Simulation summary

calcium metatantalate (P-31m) by r2SCAN → bulk modulus B0 115 GPa
Nd7ThB48 (neodymium thorium boride) (I4/mmm) by r2SCAN → bulk modulus B0 184 GPa
Sr9Cd4Bi8Te (strontium cadmium bismuth telluride) (Pbam) by r2SCAN+rVV10 → bulk modulus B0 35 GPa
Re2Fe3Si8 (rhenium iron silicide) (I4_1/a) by r2SCAN → bulk modulus B0 217 GPa